DFT results

Compound; System; Method; Remark; Result
In-Ga-Zn oxide (amorphous, 1:3:2 metal atomic ratio); "O atom (bonded to 1 In, 1 Ga and 2 Zn; 2.54 Å from the defect) at an O vacancy with one H 3.9 Å away (charge -1; as H on metal; the missing O was bonded to 1 Ga and 3 Zn; the metals nearest to the vacant site are Ga at 1.6 Å, Zn at 1.6 Å, Ga at 2.0 Å, Ga at 3.2 Å and Ga at 3.3 Å)"; DFT-r2SCAN; "such values missed their lab check; a learned potential made the glass; it may ionize in a larger cell; metals trap two of the electrons, and in HSE06 such forms are almost never as stable as charge +1; the sign means little, as η is near 1"; "¹⁷O quadrupolar coupling constant C_Q -3.29 MHz; η (EFG) 0.99"
In-Ga-Zn oxide (amorphous, 1:1:2 metal atomic ratio); "O atom (bonded to 3 In and 1 Zn; 3.17 Å from the defect) at an O vacancy (charge 0; the missing O was bonded to 2 In, 1 Ga and 1 Zn; nearest metals Ga at 1.6 Å, In at 1.9 Å, Zn at 2.3 Å, In at 2.7 Å and Ga at 3.0 Å)"; LAK on r²SCAN geometries; "such values missed their lab check; a learned potential made the glass; includes a lasting rearrangement of the glass"; ¹⁷O quadrupolar coupling constant C_Q 2.81 MHz
Ga2O3 (amorphous); "O atom (bonded to 3 Ga; 3.99 Å from the defect) at interstitial H (charge +1; as a hydroxyl; nearest metals Ga at 2.4 Å, Ga at 2.5 Å, Ga at 2.7 Å, Ga at 3.0 Å and Ga at 3.5 Å)"; HSE06 on r²SCAN geometries; "such values missed their lab check; a learned potential made the glass; includes a lasting rearrangement of the glass"; ¹⁷O quadrupolar coupling constant C_Q 5.75 MHz
a-InGaO (In:Ga = 1:5); "O atom (bonded to 1 In and 2 Ga; 3.17 Å from the defect) at an O vacancy (charge +2; the missing O was bonded to 3 Ga; nearest metals Ga at 2.2 Å, Ga at 2.6 Å, Ga at 2.9 Å, Ga at 3.1 Å and Ga at 3.1 Å)"; LAK on r²SCAN geometries; "such values missed their lab check; a learned potential made the glass"; ¹⁷O quadrupolar coupling constant C_Q 5.66 MHz
a-InZnO (In:Zn = 1:3); "O atom (bonded to 2 In and 2 Zn; 3.59 Å from the defect) at interstitial H (charge -1; as H on metal; nearest metals Zn at 1.6 Å, In at 1.9 Å, Zn at 2.7 Å, Zn at 3.0 Å and Zn at 3.1 Å)"; LAK on r²SCAN geometries; "such values missed their lab check; a learned potential made the glass; usually not the lowest form at this charge"; ¹⁷O quadrupolar coupling constant C_Q 2.39 MHz
In-Ga-Zn oxide (amorphous, 1:3:6 metal atomic ratio); O atom (bonded to 1 In, 1 Ga and 2 Zn at 1.90 to 2.28 Å), undefected host, quenched structure no. 5; DFT-r2SCAN; "such values missed their lab check; a learned potential made the glass"; "¹⁷O quadrupolar coupling constant C_Q -2.02 MHz; η (EFG) 0.68"
In-Ga-Zn oxide (amorphous, 3:1:2 metal atomic ratio); "O atom (bonded to 3 In and 1 Zn; 3.42 Å from the defect) at an O vacancy (charge +2; the missing O was bonded to 1 In, 2 Ga and 1 Zn; nearest metals Zn at 2.2 Å, Ga at 2.3 Å, Ga at 2.4 Å, In at 2.5 Å and Zn at 3.4 Å)"; DFT-r2SCAN; "such values missed their lab check; a learned potential made the glass"; "¹⁷O quadrupolar coupling constant C_Q -2.66 MHz; η (EFG) 0.59"
a-InZnO (In:Zn = 2:1); "O atom (bonded to 2 In and 2 Zn; 2.87 Å from the defect) at interstitial H (charge -1; as H on metal; nearest metals In at 1.9 Å, In at 2.0 Å, Zn at 2.5 Å, Zn at 2.8 Å and In at 3.0 Å)"; LAK on r²SCAN geometries; "such values missed their lab check; a learned potential made the glass; usually not the lowest form at this charge"; ¹⁷O quadrupolar coupling constant C_Q -1.64 MHz
a-InZnO (In:Zn = 5:1); "O atom (bonded to 4 In; 3.95 Å from the defect) at an O vacancy (charge +2; the missing O was bonded to 4 In; nearest metals In at 2.4 Å, In at 2.4 Å, In at 2.6 Å, In at 2.7 Å and In at 3.6 Å)"; DFT-r2SCAN; "such values missed their lab check; a learned potential made the glass"; "¹⁷O quadrupolar coupling constant C_Q 2.55 MHz; η (EFG) 0.83"
In-Ga-Zn oxide (amorphous, 1:4:1 metal atomic ratio); "O atom (of a hydroxyl; neighbours Ga at 2.02 Å (which has 5 O), In at 2.17 Å (6 O), Zn at 2.23 Å (4 O); H at 0.969 Å; 0.97 Å from the defect) at interstitial H (charge -1; as a hydroxyl; nearest metals Ga at 2.5 Å, Zn at 2.7 Å, In at 2.7 Å, Ga at 3.0 Å and In at 3.0 Å)"; LAK on r²SCAN geometries; "such values missed their lab check; a learned potential made the glass; it may ionize in a larger cell; metals trap two of the electrons, and in HSE06 such forms are almost never as stable as charge +1; includes a lasting rearrangement of the glass"; "¹⁷O quadrupolar coupling constant C_Q -6.60 MHz; η (EFG) 0.23"
a-GaZnO (Ga:Zn = 5:1); O atom (bonded to 2 Ga and 1 Zn at 1.79 to 2.09 Å), undefected host, quenched structure no. 6; DFT-r2SCAN; "such values missed their lab check; a learned potential made the glass"; "¹⁷O quadrupolar coupling constant C_Q 4.87 MHz; η (EFG) 0.75"
a-GaZnO (Ga:Zn = 1:5); "O atom (bonded to 2 Ga and 1 Zn; 2.91 Å from the defect) at an O vacancy (charge 0; the missing O was bonded to 1 Ga and 2 Zn; nearest metals Ga at 1.5 Å, Zn at 1.5 Å, Zn at 1.8 Å, Ga at 3.1 Å and Zn at 3.2 Å)"; HSE06 on r²SCAN geometries; "such values missed their lab check; a learned potential made the glass"; ¹⁷O quadrupolar coupling constant C_Q 4.25 MHz
a-InZnO (In:Zn = 1:5); "O atom (bonded to 4 Zn; 2.76 Å from the defect) at an O vacancy holding one H (charge -1; as H on metal; the missing O was bonded to 2 In and 2 Zn; nearest metals Zn at 1.8 Å, Zn at 2.0 Å, In at 2.3 Å, In at 2.7 Å and Zn at 3.4 Å)"; DFT-r2SCAN; "such values missed their lab check; a learned potential made the glass; it may ionize in a larger cell; metals trap two of the electrons, and in HSE06 such forms are almost never as stable as charge +1"; "¹⁷O quadrupolar coupling constant C_Q 2.96 MHz; η (EFG) 0.24"
amorphous In-Ga-Zn oxide (In:Ga:Zn = 3:1:1); "O atom (bonded to 2 In, 1 Ga and 1 Zn; 2.32 Å from the defect) at interstitial H (charge +1; as a hydroxyl; nearest metals In at 2.6 Å, In at 2.6 Å, In at 2.6 Å, Ga at 2.7 Å and In at 2.8 Å)"; LAK on r²SCAN geometries; "such values missed their lab check; a learned potential made the glass; includes a lasting rearrangement of the glass"; ¹⁷O quadrupolar coupling constant C_Q -2.94 MHz
a-InGaZnO4 (cooling rate 3 K/ps); "O atom (bonded to 1 In, 2 Ga and 1 Zn; 3.37 Å from the defect) at an O vacancy with one H 3.6 Å away (charge -1; as H on metal; the missing O was bonded to 2 In and 1 Zn; the metals nearest to the vacant site are Zn at 1.4 Å, Ga at 1.5 Å, In at 2.4 Å, Zn at 2.9 Å and Zn at 3.5 Å)"; HSE06 on r²SCAN geometries; "such values missed their lab check; a learned potential made the glass; metals trap two of the electrons, and in HSE06 such forms are almost never as stable as charge +1"; ¹⁷O quadrupolar coupling constant C_Q -2.28 MHz
amorphous In-Ga-Zn oxide (In:Ga:Zn = 2:1:3); "O atom (bonded to 2 In, 1 Ga and 1 Zn; 2.89 Å from the defect) at an O vacancy holding one H (charge +1; as H on metal; the missing O was bonded to 2 In and 2 Zn; nearest metals Zn at 2.0 Å, In at 2.1 Å, In at 2.4 Å, Zn at 2.5 Å and Zn at 3.5 Å)"; HSE06 on r²SCAN geometries; "such values missed their lab check; a learned potential made the glass"; ¹⁷O quadrupolar coupling constant C_Q 1.85 MHz
In-Ga-Zn oxide (amorphous, 4:1:1 metal atomic ratio); "O atom (bonded to 3 In and 1 Ga; 2.93 Å from the defect) at an O vacancy (charge +2; the missing O was bonded to 2 In and 1 Ga; nearest metals In at 2.3 Å, Ga at 2.6 Å, In at 2.8 Å, Zn at 3.0 Å and In at 3.8 Å)"; HSE06 on r²SCAN geometries; "such values missed their lab check; a learned potential made the glass"; ¹⁷O quadrupolar coupling constant C_Q 4.29 MHz
a-InZnO (In:Zn = 1:2); "O atom (bonded to 4 Zn; 3.28 Å from the defect) at an O vacancy holding one H (charge -1; as H on metal; the missing O was bonded to 5 Zn; nearest metals Zn at 1.8 Å, Zn at 1.9 Å, Zn at 2.1 Å, Zn at 2.2 Å and Zn at 2.3 Å)"; LAK on r²SCAN geometries; "such values missed their lab check; a learned potential made the glass; it may ionize in a larger cell; metals trap two of the electrons, and in HSE06 such forms are almost never as stable as charge +1"; ¹⁷O quadrupolar coupling constant C_Q 2.65 MHz
amorphous In-Ga-Zn oxide (In:Ga:Zn = 5:1:6); "O atom (bonded to 4 Zn; 3.91 Å from the defect) at interstitial H (charge -1; as H on metal; nearest metals Zn at 1.7 Å, In at 1.9 Å, Zn at 2.2 Å, Zn at 3.3 Å and In at 3.5 Å)"; DFT-r2SCAN; "such values missed their lab check; a learned potential made the glass; usually not the lowest form at this charge"; "¹⁷O quadrupolar coupling constant C_Q 2.40 MHz; η (EFG) 0.71"
a-GaZnO (Ga:Zn = 2:1); "O atom (bonded to 1 Ga and 2 Zn; to 1 Ga and 3 Zn without the defect; 2.82 Å from the defect) at an O vacancy holding two H (charge +2; as one H on metal and a hydroxyl; the missing O was bonded to 2 Ga and 1 Zn; nearest metals Zn at 1.7 Å, Ga at 1.8 Å, Ga at 3.1 Å, Ga at 3.3 Å and Ga at 3.3 Å)"; LAK on r²SCAN geometries; "such values missed their lab check; a learned potential made the glass; includes a lasting rearrangement of the glass"; ¹⁷O quadrupolar coupling constant C_Q 4.25 MHz
In-Ga-Zn oxide (amorphous, 1:2:1 metal atomic ratio); O atom (bonded to 3 Ga and 1 Zn at 1.85 to 2.36 Å), undefected host, quenched structure no. 7; DFT-r2SCAN; "such values missed their lab check; a learned potential made the glass"; "¹⁷O quadrupolar coupling constant C_Q 2.79 MHz; η (EFG) 0.26"
a-InGaO (In:Ga = 1:2); "O atom (bonded to 3 Ga; 3.39 Å from the defect) at interstitial H (charge +1; as a hydroxyl; nearest metals Ga at 2.6 Å, Ga at 2.6 Å, Ga at 2.7 Å, Ga at 3.1 Å and In at 3.3 Å)"; LAK on r²SCAN geometries; "such values missed their lab check; a learned potential made the glass; includes a lasting rearrangement of the glass"; ¹⁷O quadrupolar coupling constant C_Q 5.06 MHz
In-Ga-Zn oxide (amorphous, 10:1:1 metal atomic ratio); "O atom (bonded to 4 In; 3.09 Å from the defect) (the lower in coupling of 2 such) at an O vacancy holding two H (charge +2; as one H on metal and a hydroxyl; the missing O was bonded to 2 In and 1 Ga; nearest metals Ga at 1.8 Å, In at 2.0 Å, In at 2.3 Å, In at 3.2 Å and In at 3.5 Å)"; DFT-r2SCAN; "such values missed their lab check; a learned potential made the glass"; "¹⁷O quadrupolar coupling constant C_Q -1.73 MHz; η (EFG) 0.72"
In-Ga-Zn oxide (amorphous, 3:2:1 metal atomic ratio); "O atom (bonded to 3 In and 1 Zn; 3.00 Å from the defect) at an O vacancy holding one H (charge -1; as H on metal; the missing O was bonded to 2 In, 1 Ga and 1 Zn; nearest metals Ga at 1.6 Å, In at 2.1 Å, In at 2.2 Å, Zn at 2.9 Å and Zn at 3.0 Å)"; LAK on r²SCAN geometries; "such values missed their lab check; a learned potential made the glass; it may ionize in a larger cell; metals trap two of the electrons, and in HSE06 such forms are almost never as stable as charge +1; the sign means little, as η is near 1"; ¹⁷O quadrupolar coupling constant C_Q 2.40 MHz